{"compound": "Al7As5Sb2", "space_group": "No. 119", "method": "r2SCAN", "remark": "without LO-TO splitting", "top zone-centre optical mode [1/cm]": 378}